[GFN1-xTB (tight binding)] tetragonal Al4PAs2Sb (I-42m, No. 121), +2% uniaxial deformation along [100]: strain energy Es = 1.465 meV atom⁻¹, uniaxial stress (+ tensile, − compressive) = 1.087 GPa
[LDA] GeSi3 (Pmmn), +3% biaxial strain in the (001) plane: strain energy Es = 17.42 meV atom⁻¹, average in-plane stress (tensile positive) = 4.358 GPa
[r²SCAN] trigonal Sr3Ga3Ge2SbO14 (P321, No. 150), (0001) biaxial strain, ε = -1.5%: strain energy Es = 3.367 meV atom⁻¹, average in-plane stress (tensile positive) = -2.719 GPa
[LDA] cubic MgZn3S4 (P-43m, No. 215), (001) biaxial strain, ε = -3%: strain energy Es = 10.04 meV atom⁻¹, average in-plane stress (tensile positive) = -2.813 GPa
[MACE-MPA-0 (machine-learned potential)] tetragonal TiVSi (P4/nmm, No. 129), uniaxial strain ∥ [100]: +2%, transverse dimensions constant: strain energy Es = 2.893 meV atom⁻¹, uniaxial stress (+ tensile, − compressive) = 3.277 GPa
[optB88-vdW] tetragonal CsCaP (P4/nmm, No. 129), (001) biaxial strain, ε = +1%: strain energy Es = 1.037 meV atom⁻¹, average in-plane stress (tensile positive) = 0.470 GPa
[r²SCAN] Ca2SSe (P4/mmm), -1.5% biaxial strain in the (001) plane: strain energy Es = 5.372 meV atom⁻¹, average in-plane stress (tensile positive) = -2.313 GPa
[PBEsol] rhombohedral Hf2TiN2 (R-3m, No. 166), under +2.25% shear between [0001] and [1-100]: strain energy Es = 2.213 meV atom⁻¹, σ_shear = 2.285 GPa
[GFN1-xTB (tight binding)] 2H-WS2 (P63/mmc), +2.25% uniaxial strain along [11-20], other dimensions held: strain energy Es = 5.189 meV atom⁻¹, uniaxial stress (+ tensile, − compressive) = 4.200 GPa
[PET-OMat-S (machine-learned potential)] trigonal RbNaTeCl6 (P312, No. 149), -3.6% uniaxial deformation along [1-100]: strain energy Es = 1.381 meV atom⁻¹, uniaxial stress (+ tensile, − compressive) = -0.349 GPa
[GFN1-xTB (tight binding)] tetragonal platinum monosulfide (PtS) (P42/m, No. 84), (001)-plane biaxial strain: +1.5%, cell clamped out of plane: strain energy Es = 7.331 meV atom⁻¹, average in-plane stress (tensile positive) = 4.239 GPa
[rVV10] monoclinic phosphorus (P) (P2/m, No. 10), +0.5% uniaxial deformation along [010]: strain energy Es = 0.237 meV atom⁻¹, uniaxial stress (+ tensile, − compressive) = 0.737 GPa
[vdW-DF-cx] Sr2OIBr (Ima2), +1.5% biaxial strain in the (100) plane: strain energy Es = 2.311 meV atom⁻¹, average in-plane stress (tensile positive) = 0.796 GPa
[PBEsol] trigonal MgCdZnO3 (P3m1, No. 156), uniaxial strain ∥ [1-100]: +1.5%, transverse dimensions constant: strain energy Es = 1.159 meV atom⁻¹, uniaxial stress (+ tensile, − compressive) = 2.419 GPa
[SevenNet-l3i5 (machine-learned potential)] rhombohedral Na2PbCdCl6 (R3, No. 146), +1.5% uniaxial deformation along [1-100]: strain energy Es = 0.397 meV atom⁻¹, uniaxial stress (+ tensile, − compressive) = 0.305 GPa
[PET-MAD-S 1.6 (machine-learned potential)] K2HgSiSe4 (I-42m), +1.2% uniaxial strain along [001]: strain energy Es = 0.855 meV atom⁻¹, uniaxial stress (+ tensile, − compressive) = 0.838 GPa
[r²SCAN+D3(BJ)] hexagonal TeAsCl (P63mc, No. 186), +2.4% uniaxial deformation along [1-100]: strain energy Es = 3.163 meV atom⁻¹, uniaxial stress (+ tensile, − compressive) = 1.569 GPa
[r²SCAN] rhombohedral GaAl4AsSb4 (R3m, No. 160), (0001) biaxial strain, ε = -3%: strain energy Es = 20.87 meV atom⁻¹, average in-plane stress (tensile positive) = -4.137 GPa
[r²SCAN] trigonal MgHgZn2Te4 (P3m1, No. 156), (0001) biaxial strain, ε = -2%: strain energy Es = 6.739 meV atom⁻¹, average in-plane stress (tensile positive) = -1.753 GPa
[SCAN+rVV10] cubic CsK3AuCl3 (Pm-3m, No. 221), (111) biaxial strain, ε = +3%: strain energy Es = 3.210 meV atom⁻¹, average in-plane stress (tensile positive) = 0.515 GPa
[r²SCAN] tetragonal MgZn2O3 (I4/mmm, No. 139), (001) biaxial strain, ε = -0.8%: strain energy Es = 1.118 meV atom⁻¹, average in-plane stress (tensile positive) = -2.305 GPa
[PBEsol] rhombohedral In4GaPAs4 (R3m, No. 160), (0001) biaxial strain, ε = +4.5%: strain energy Es = 37.54 meV atom⁻¹, average in-plane stress (tensile positive) = 4.718 GPa
[SevenNet-0 (machine-learned potential)] wurtzite InSb (P63mc), +1.5% shear strain between [0001] and [1-100]: strain energy Es = 0.291 meV atom⁻¹, σ_shear = 0.170 GPa
[rVV10] rhombohedral carbon (C) (R-3m, No. 166), uniaxial strain ∥ [0001]: +3.6%, transverse dimensions constant: strain energy Es = 0.997 meV atom⁻¹, uniaxial stress (+ tensile, − compressive) = 1.400 GPa